Ir2Sc4Mg (space group R-3m, rhombohedral) by HSE06 → E_form -0.76 eV/atom
Hf5Ir (space group C2/m) by PBEsol → E_form -0.29 eV/atom
dizirconium silicide (space group P4/nmm, tetragonal) by WC (remark: doubtful: it includes the strain energy of another functional's geometry) → E_form -0.72 eV/atom; vs experiment: Zr2Si (I4/mcm): formation enthalpy -209.2 kJ/mol
Pb5S4Se (space group I4/m, tetragonal) by r2SCAN → E_form -0.67 eV/atom
Sn2InAu8 (space group C2/m, monoclinic) by LDA → E_form -0.07 eV/atom
Al2ScBa3O9 (space group P-3m1, trigonal) by r2SCAN → E_form -2.90 eV/atom
GeRuSi (space group Pnma, orthorhombic) by LDA (remark: doubtful: it includes the strain energy of another functional's geometry) → E_form -0.30 eV/atom
Lu2La2SiGeO (space group Cmmm, orthorhombic) by SevenNet-l3i5 (machine-learned potential) → E_form -1.45 eV/atom
WPd3SSe4 (space group P3m1, trigonal) by LDA (remark: doubtful: it includes the strain energy of another functional's geometry) → E_form -0.01 eV/atom
AgKO2 (space group C2/m, monoclinic) by HSE06 → E_form -0.57 eV/atom
CuAgCa2As2 (space group P-6m2, hexagonal) by HSE06 (remark: doubtful: it includes the strain energy of another functional's geometry) → E_form -0.87 eV/atom
AuNi6Ir (space group P4/mmm, tetragonal) by LDA (remark: doubtful: it includes the strain energy of another functional's geometry) → E_form 0.06 eV/atom
Mg4Hg2S3Se3 (space group P3m1, trigonal) by r2SCAN → E_form -1.09 eV/atom
HfZrAl4O10 (space group Amm2, orthorhombic) by LDA (remark: doubtful: it includes the strain energy of another functional's geometry) → E_form -3.54 eV/atom
Ag6CaSi2 (space group P4/mmm, tetragonal) by SCAN (remark: doubtful: it includes the strain energy of another functional's geometry) → E_form -0.16 eV/atom
IrSi (space group Pmmn) by PBEsol → E_form -0.62 eV/atom; vs experiment: IrSi (Pnma): formation enthalpy -134 kJ/mol, or -0.694 eV/atom (298 K)
ζ-V4C3 by HSE06 → E_form -0.65 eV/atom
Al5InAs5Sb (space group Cm, monoclinic) by r²SCAN+D3(BJ) (remark: doubtful: it includes the strain energy of another functional's geometry) → E_form -0.48 eV/atom
Ga2InSb3 (space group Imm2, orthorhombic) by r2SCAN → E_form -0.23 eV/atom
WPt3S8 (space group C2/m) by rev-vdW-DF2 → E_form -0.45 eV/atom
B6NP5 (space group Pmm2) by WC (remark: doubtful: it includes the strain energy of another functional's geometry) → E_form -0.44 eV/atom
L12 niobium trialuminide by r2SCAN → E_form -0.32 eV/atom; vs experiment: NbAl3 (I4/mmm): formation enthalpy -28.4 kcal/mol, or -0.308 eV/atom (298 K)
Co5B2 (space group Cmmm, orthorhombic) by r2SCAN (remark: doubtful: it relaxed to a cell whose proportions differ from the given one's by over 8%) → E_form -0.09 eV/atom
NbCsCl3 (space group P6_3/mmc, hexagonal) by PBEsol → E_form -1.46 eV/atom